First-principles data

We ran HSE06 on BaNi2Si [Pmmn, #59] and found that its formation energy is -0.47 eV atom⁻¹. We ran HSE06 on Zr4CO3 [Pm-3m, #221] and found that its formation energy is -2.07 eV atom⁻¹.